HSE06-D3(BJ)//r²SCAN+rVV10 run on 4H-SiC(0001), with one H on each top Si atom, reaction Ru(PhEt)(Et-chd) → Ru(PhEt)* + Et-chd (Ru(PhEt)(Et-chd) = (1-ethyl-1,4-cyclohexadiene)(ethylbenzene)ruthenium), 0.98 nm² cell (remark: not checked against measurements; on the hexagonally stacked one of this polytype's two terraces) finished: ΔE, separated reactants → adsorbed products = -0.27 eV, E(separated products) − E(separated reactants) = 0.30 eV, desorption energy of the gaseous by-product = 0.57 eV
transition-state theory on optB88-vdW//r²SCAN+rVV10 run on clean TiSi2(001) with the C54 structure, tetrakis(dimethylamido)hafnium adsorbed on a full inhibitor layer of ethanol (bound by EtOH → C2H5O* + H*; 5.1 per nm²), 1.57 nm² cell (remark: not checked against measurements; the slab has a lower form; with estimated vibrations) finished: log10(k_des/s⁻¹) for molecular desorption at 150 °C = 11.2, log10(k_des/s⁻¹) for molecular desorption at 250 °C = 12.7
HSE06-D3(BJ)//r²SCAN+rVV10 run on amorphous SiO2 with 4.1 OH per nm², reaction CoCp(CO)2 → Co(C5H5)(CO)* + CO (CoCp(CO)2 = dicarbonyl(cyclopentadienyl)cobalt) at a full inhibitor layer of bis(dimethylamino)dimethylsilane (bound by SiMe2(NMe2)2 + H* → SiC4H12N* + C2H7N; 2.1 per nm²), 1.45 nm² cell (remark: not checked against measurements; its electronic state is in doubt; one patch of a glass that a learned potential made; the slab has a lower form) finished: ΔE‡ relative to the separated reactants = 1.40 eV, E_a from the adsorbed state = 2.06 eV, ΔE‡ shift of the TS level by the inhibitor (inhibited − uninhibited, best site on each) = 0.30 eV
r²SCAN+rVV10 run on bare TiN(100) slab, bis(acetylacetonato)dicarbonylruthenium adsorbed on a full inhibitor layer of bis(dimethylamino)dimethylsilane (bound by SiMe2(NMe2)2 → SiC4H12N* + C2H6N*; 1.1 per nm²), less one molecule per cell,, 1.78 nm² cell (remark: not checked against measurements) finished: molecular adsorption energy (negative if bound) = -4.27 eV
transition-state theory on rev-vdW-DF2//r²SCAN+rVV10 run on OH-terminated amorphous HfO2 (6.7 OH nm⁻²), tris(methylcyclopentadienyl)yttrium adsorbed on a full inhibitor layer of aniline (bound by aniline + OH* → C6H6N* + H2O; 4.2 per nm²), 1.19 nm² cell (remark: not checked against measurements; one patch of a glass that a learned potential made; with estimated vibrations) finished: activation energy of non-dissociative desorption at 250 °C (Arrhenius) = 0.65 eV, log10(k_des/s⁻¹) for molecular desorption at 150 °C = 10.4, log10(k_des/s⁻¹) for molecular desorption at 250 °C = 11.9, log10(k_des/s⁻¹) for molecular desorption at 350 °C = 12.9
transition-state theory on optB88-vdW//r²SCAN+rVV10 run on bare Cu(100) slab, MoCl5 adsorbed, 1.01 nm² cell, gas at 10 Pa (remark: not checked against measurements) finished: log10 of the equilibrium fractional coverage of the molecular (non-dissociated) precursor state at 250 °C, ignoring its reactions = 0.0
transition-state theory on r²SCAN+rVV10 run on bare W(110), reaction Mo(NtBu)2(NMe2)2 → Mo(NtBu)(NMe2)2* + NtBu* (Mo(NtBu)2(NMe2)2 = bis(tert-butylimido)bis(dimethylamido)molybdenum) at a full inhibitor layer of aniline (bound by aniline → C6H6N* + ½ H2; 2.7 per nm²), 1.48 nm² cell, gas at 10 Pa (remark: not checked against measurements; from a constrained structure, not a true saddle; with estimated vibrations) finished: log10 of the attempt frequency for reaction from the adsorbed state in s⁻¹ at 250 °C = 9.2, lg(k/s⁻¹) for the reaction starting from the adsorbed state, 250 °C = -39.0
r²SCAN+rVV10 run on Mo(110) with a (2×1) overlayer of 0.5 ML O in threefold hollow sites, reaction Hf(NMe2)4 → C8H23HfN4* + H* (by C-H scission, on the surface's metal atoms; Hf(NMe2)4 = tetrakis(dimethylamido)hafnium) at a full inhibitor layer of butanethiol (bound by BuSH → C4H9S* + ½ H2; 5.0 per nm²), 1.82 nm² cell (remark: an unconfirmed saddle; its electronic state is in doubt) finished: Bader charge of the reacting Mo atom at the transition state = 1.26 e, Bader charge of the reacting C atom at the transition state = 0.54 e, Bader charge of the reacting H atom at the transition state = -0.35 e
transition-state theory on HSE06-D3(BJ)//r²SCAN+rVV10 run on hydroxylated monoclinic ZrO2(-111), with 4.5 bridging OH per nm², reaction O-H* + MoCl5 → O-MoCl4* + HCl at a full inhibitor layer of butanal (bound by butanal + H* → C4H9O*; 3.0 per nm²), less one molecule per cell,, 1.33 nm² cell, gas at 10 Pa (remark: not checked against measurements; with estimated vibrations) finished: lg(k/s⁻¹) for the reaction starting from the adsorbed state, 400 °C = 9.0
transition-state theory on optB88-vdW//r²SCAN+rVV10 run on amorphous MoO3 with 4.1 OH/nm² (model of the native oxide on Mo), reaction Hf(MeCp)2Me2 → HfC13H17* + CH3* (Hf(MeCp)2Me2 = dimethylbis(methylcyclopentadienyl)hafnium), 1.46 nm² cell, gas at 10 Pa (remark: r2SCAN+rVV10 missed its lab check on sticking probabilities; a higher saddle may lie on the way; a spin crossing wasn't calculated; its electronic state is in doubt; one patch of a glass that a learned potential made; the path was followed in a higher electronic state; with estimated vibrations) finished: lg(k/s⁻¹) for the reaction starting from the adsorbed state, 250 °C = 4.3
transition-state theory on r²SCAN+rVV10 run on Cu2O(100) with 5.6 bridging OH per nm² (a model of copper's native oxide), carrying the product of CoCp(CO)2 → C7H4CoO2* + H* (by C-H scission), reaction Co(CO)2(C5H4)* + H2 → Co(CO)(C5H4)(H2)* + CO (with the co-reactant's H-H bond parted), 1.43 nm² cell, gas at 10 Pa (remark: not checked against measurements; a higher saddle may lie on the way; a spin crossing wasn't calculated; an approximate top, which may be no true saddle; its electronic state is in doubt; the precursor's own reaction is doubtful; with estimated vibrations) finished: log10 of the net turnover frequency in s⁻¹ at 150 °C, neglecting competing reactions = -16.2, log10 of the net turnover frequency in s⁻¹ at 250 °C, neglecting competing reactions = -12.3, log10 of the net turnover frequency in s⁻¹ at 350 °C, neglecting competing reactions = -9.7, log10 of the net turnover frequency in s⁻¹ at 450 °C, neglecting competing reactions = -7.8
transition-state theory on HSE06-D3(BJ)//r²SCAN+rVV10 run on β-Si3N4(0001) with 6.0 OH and 6.0 NH per nm², carrying the product of O-H* + Mo(NtBu)2(NMe2)2 → O-Mo(NtBu)2(NMe2)* + HNMe2, reaction Mo(NtBu)2(NMe2)* + H2 → MoH(NtBu)2* + HNMe2, 1.50 nm² cell, gas at 10 Pa (remark: not checked against measurements; the adsorbed and transition states count from slightly different forms of the surface; the precursor's own reaction is doubtful; the reference surface relaxed to a lower form; the slab has a lower form) finished: Arrhenius activation energy at 250 °C, relative to the adsorbed state = 1.50 eV, lg(k/s⁻¹) for the reaction starting from the adsorbed state, 250 °C = -4.0
rev-vdW-DF2//r²SCAN+rVV10 run on bare Rh(111) slab, reaction Hf(NMe2)4 → C8H23HfN4* + H* (by C-H scission; Hf(NMe2)4 = tetrakis(dimethylamido)hafnium) at a full inhibitor layer of aniline (bound by aniline → C6H6N* + ½ H2; 3.0 per nm²), 0.99 nm² cell (remark: not checked against measurements; its electronic state is in doubt; r2SCAN+rVV10's magnetism here may be an artefact) finished: ΔE‡ relative to the separated reactants = 0.19 eV, E_a from the adsorbed state = 1.14 eV, ΔE‡ shift of the TS level by the inhibitor (inhibited − uninhibited, best site on each) = 3.04 eV
transition-state theory on HSE06-D3(BJ)//r²SCAN+rVV10 run on OH-terminated amorphous Al2O3 (7.2 OH nm⁻²), reaction Ru(PhEt)(Et-chd) → Ru(PhEt)* + Et-chd (Ru(PhEt)(Et-chd) = (1-ethyl-1,4-cyclohexadiene)(ethylbenzene)ruthenium), 1.11 nm² cell, gas at 10 Pa (remark: r2SCAN+rVV10 missed its lab check on sticking probabilities; a lower path may exist; an upper limit; from a constrained structure, not a true saddle; one patch of a glass that a learned potential made; the slab has a lower form; with estimated vibrations) finished: log10 of the net turnover frequency in s⁻¹ at 150 °C, neglecting competing reactions = -18.4
transition-state theory on rev-vdW-DF2//r²SCAN+rVV10 run on AlN(0001), with NH2 on three in four of the top Al atoms and NH3 on the rest, carrying the product of N-H* + Ru(acac)3 → N-Ru(acac)2* + Hacac, reaction Ru(acac)2* + H2 → RuH(acac)* + Hacac, 1.00 nm² cell, gas at 10 Pa (remark: not checked against measurements; a lower path may exist; the polar slab has an unscreened field; the precursor's own reaction is doubtful) finished: log10 of the net turnover frequency in s⁻¹ at 150 °C, neglecting competing reactions = -9.6, log10 of the net turnover frequency in s⁻¹ at 250 °C, neglecting competing reactions = -7.3, log10 of the net turnover frequency in s⁻¹ at 350 °C, neglecting competing reactions = -5.8, log10 of the net turnover frequency in s⁻¹ at 450 °C, neglecting competing reactions = -4.7
transition-state theory on HSE06-D3(BJ)//r²SCAN+rVV10 (no better than guessing on published processes) run on Cl-passivated Si0.5Ge0.5(100)-(2×1) surface, one Cl on each dimer atom, against amorphous SiO2 with an OH density of 4.1 per nm², initial uptake of GeCl4 with no inhibitor, precursor at 10 Pa (remark: r2SCAN+rVV10 missed its lab check on sticking probabilities; first steps on ideal surfaces, not a film's selectivity; one patch of a glass that a learned potential made; the reference surface relaxed to a lower form; the slab has a lower form; this approach missed its lab check on selectivity; uptake on Cl-terminated SiGe may be too low; uptake on SiO2 may be too high) finished: decimal logarithm of the uptake-rate ratio Cl:SiGe to SiO2 at 400 °C = -15.6